Computed values

tetragonal MoGe2, Au-on-Mo substitution, 1 in 16 by PBEsol -> N(E) within ~0.4 eV of EF 0.245 states/eV per atom
AuCu2GaTe4 [I-42m] by HSE06 -> N(E) within ~0.4 eV of EF 0.464 states/eV per atom